DFT results

| compound | symmetry | case | theory | remark | result | experiment |
|---|---|---|---|---|---|---|
| Al$_{4}$Ni$_{2}$Co | C2/m | - | DFT-r2SCAN | - | density of states within about 0.4 eV of the Fermi energy 0.245 states/eV per atom | - |
| BiInO3 | Pna21 | (100) surface, 6.0 Å film | PBEsol+D3 | - | theoretical energy band gap 2.48 eV | - |
| MgHfZn2 | Fm-3m | (110) surface, 6.9 Å film | DFT-PBEsol | - | work function 4.48 eV | - |
| PtIr$_{2}$ | I4/mmm | - | DFT-r2SCAN | - | a-axis length 2.737 angstrom; c 11.69 angstrom | - |
| Cu$_{12}$Ca | C2/m | neutral vacant copper site (VCu) (site 3 of 3), 26 atoms/cell | DFT-r2SCAN | - | mean radial shift ⟨Δr⟩ of the defect's first neighbours (negative if inward) 0.007 angstrom; largest host-atom relaxation distance 0.129 angstrom | - |
| Nb$_{5}$Si$_{2}$P | Fmmm | neutral phosphorus on the silicon site (PSi), 32 atoms/cell | PBEsol+DMFT | - | largest paramagnetic-state d-shell local moment at long times 0.111 μB; highest instantaneous on-site magnetic moment of the d electrons 1.722 μB | - |
| Hg2SeTe | I-42d | S substituting for Te, 1 in 8 | DFT-r2SCAN | - | a-axis length 6.354 angstrom; c 12.65 angstrom; avg. dopant–NN distance (4 neighbors) 2.618 angstrom; relative variation of the volume per atom -1.906 % | - |
| Hf3Cu | P4/mmm | Ti substituting for Hf (13-fold site), 1 in 24 | DFT-HSE06 | - | density of states within about 0.4 eV of the Fermi energy 0.679 states/eV per atom | - |
| Mg3Y3Rh2Zn | P-62m | (10-10) surface, 6.4 Å film | PET-OMAD-S (machine-learned potential) | - | E$_{surf}$ 1.19 J m⁻² | - |
| Mo$_{2}$TaS$_{3}$Se$_{3}$ | Cm | free-standing 2D crystal, 2 ML | rVV10 | - | cleaving energy 0.51 J m⁻² | - |
| monoclinic MnGeO$_{3}$ | - | (001) facet, 10.3 Å thin film | DFT-HSE06 | not the ground state | electron affinity χ 3.78 eV | - |
| Sn$_{2}$BeMgAs$_{4}$ | I$\bar{4}$ | (100) facet, 5.8 Å thin film | HISS | - | theoretical E$_{g}$ (direct) 1.188 eV | - |
| Hf$_{3}$Ge$_{3}$N$_{8}$ | C2 | aluminum on the germanium site (AlGe) (site 1 of 2), substitution level 1/6 | AM05 | - | total spin magnetic moment of the cell 0.934 μB; highest spin moment of any atom 0.114 μB | - |
| rhombohedral FrICl2 | R-3m | bromine-on-iodine substitution, on 1 of 8 sublattice sites | DFT-HSE06 | - | theoretical largest spacing between adjacent energy levels near the Fermi level 3.532 eV; theoretical electronic gap between occupied and empty levels 3.532 eV | - |
| IrTaTi$_{2}$ | P4/mmm | (110) facet, 8.7 Å thin film | v2-sregTM | - | density of states within about 0.2 eV of the Fermi energy 0.910 states/eV per atom | - |
| Rh$_{2}$IrTi$_{3}$ | P4/mmm | magnesium on the titanium site (MgTi) (next to 4 Ir, 4 Rh and 4 Ti), substitution level 1/12 | DFT-HSE06 | doubtful: it includes the strain energy of another functional's geometry | substitutional energy -0.01 eV | - |
| Fe5Co6Si | Immm | (001) surface, 17.7 Å film | DFT-PBEsol | - | work function 5.04 eV | - |
| CaMg3La2Pt4 | C222 | - | revTPSS | - | theoretical energy band gap 0.00 eV | - |
| PdAg3 | Pmmn | (100) surface, 4.7 Å film | DFT-HSE06 | - | density of states within about 0.2 eV of the Fermi energy 0.289 states/eV per atom | - |
| Sr3Al2P4 | C2/c | - | BLYP | - | theoretical largest spacing between adjacent energy levels near the Fermi level 1.464 eV; theoretical electronic gap between occupied and empty levels 1.464 eV | - |
| Cu$_{2}$O | Pn$\bar{3}$m | molybdenum on the copper site (MoCu), substitution level 1/32 | r2SCANh | doubtful: the run may have ended in a false, metastable or unconverged electronic or spin state | theoretical largest spacing between adjacent energy levels near the Fermi level 0.722 eV; theoretical electronic gap between occupied and empty levels 0.722 eV; total spin magnetic moment of the cell 1 μB; highest spin moment of any atom 0.215 μB | undoped Cu2O (Pn-3m): band gap = 2.17 eV (yellow exciton series) |
| Ga$_{3}$Co$_{4}$Hf$_{2}$ | C2/m | (010) facet, 4.3 Å thin film | DFT-PBEsol | - | average nearest-neighbor distance 2.417 angstrom; slab thickness between the outermost nuclei 2.413 angstrom; minimum atomic pair distance r$_{min}$ 2.406 angstrom | - |
| Zn$_{4}$SiGe$_{3}$O$_{12}$ | R3 | - | DFT-PBEsol | - | bulk modulus 218 GPa | - |
| Al$_{2}$IrLa | Cmcm | (110) facet, 7.8 Å thin film | EV93 | - | theoretical energy band gap 0.00 eV | - |
| ZnRh$_{5}$Fe$_{4}$ | P4/mmm | - | HISS | - | theoretical energy band gap 0.00 eV | - |
| In$_{2}$Au$_{5}$Sb$_{2}$ | P$\bar{3}$m1 | - | DFT-PBEsol | without LO-TO splitting | ω$_{max}$(Γ) 137 cm-1 | - |
| GaS | R$\bar{3}$m | tellurium on the sulfur site (TeS), substitution level 1/26 | DFT (LDA) | doubtful: it includes the strain energy of another functional's geometry | substitutional energy 1.15 eV | - |
| PdRh$_{2}$Ni$_{2}$ | Immm | - | DFT (LDA) | - | density of states within about 0.4 eV of the Fermi energy 1.777 states/eV per atom; spin polarization ratio near the Fermi energy -3.21 %; highest spin moment of any atom 0.111 μB | - |
| Mo$_{5}$Ta$_{11}$ | Pm | neutral vacant tantalum site (VTa) (site 5 of 8), 32 atoms/cell | DFT-r2SCAN | - | largest host-atom relaxation distance 0.136 angstrom | - |
| Ta3Nb | P4/mmm | neutral Ta vacancy (next to 8 Ta), 32-atom cell, Ta-rich | PET-OMat-S (machine-learned potential) | - | formation enthalpy 2.75 eV | - |
| AgSbSe | Pnma | - | HISS+SOC | - | theoretical energy band gap 0.72 eV | - |
| SnTlFe$_{2}$O$_{6}$ | R3 | - | vdW-DF | - | density of states within about 0.4 eV of the Fermi energy 0.453 states/eV per atom; spin polarization ratio near the Fermi energy -13.32 %; highest spin moment of any atom 3.726 μB | - |